Computed values

RhCo3Ni2 [P3m1] / DFT (PBEsol) / magnetic moment 1.14 μB/atom
ZnSeF [C2], (100) surface, 10.2 Å film / DFT (PBEsol) / VBM depth below vacuum 5.76 eV
ZrSe [Cmcm] / DFT (PBEsol) / calculated density 7.333 g/cm³ / mean nearest-neighbour distance 2.724 Å / lattice parameter a 3.474 Å / b-axis length 6.018 Å / c-axis lattice parameter 7.372 Å / average nearest-neighbor distance around Se (CN = 6) 2.724 Å
Sc2Ir6B (111) [Fm-3m], 18.4 Å film / HSE12s / vacuum work function 5.18 eV
LaPdAgSn2 (100) [P4/nmm], 6.8 Å film / HISS / mean density of states in a window of roughly ±0.2 eV centred on E_F 0.562 states/eV per atom
CaMg5As4 (11-20) [P-3m1], 6.4 Å film / HSE06 hybrid DFT / calculated E_g 1.26 eV
W3MoRu12 [Pmm2], neutral boron at an interstitial site, 32-atom cell / r2SCAN meta-GGA / largest displacement magnitude among host-lattice atoms 0.100 Å
wurtzite-derived Zn2PN3, nickel replacing phosphorus, 25% Ni / PBEsol+U / net μ_spin per cell 1.044 μ_B / maximum local spin moment 0.915 μ_B
Mo3VS4Se4 [Imm2], tungsten replacing molybdenum (next to 4 S and 2 Se), 1 in 6 / HSE06 hybrid DFT / mean density of states in a window of roughly ±0.4 eV centred on E_F 0.210 states/eV per atom
AgInBi [Immm] / SOGGA (remark: doubtful: it includes the strain energy of another functional's geometry) / enthalpy of formation 0.02 eV atom⁻¹
Rb4SSe (101) [P4/mmm], 9.0 Å film / HSE06 hybrid DFT / calculated E_g 2.49 eV
HfPd4Al3 [R-3m], tantalum replacing hafnium, 1 in 4 / HSE06 hybrid DFT / substitutional energy 1.38 eV